Computed values

Within r2SCAN, RuMnV [I4mm, #107] is found to have a density of states at the Fermi level of 0.96 per eV per atom.